Rb4HfS4 (I-42m, No. 121) | DFT (LDA) (remark: doubtful: it includes the strain energy of another functional's geometry) | heat of formation: -1.33 eV per atom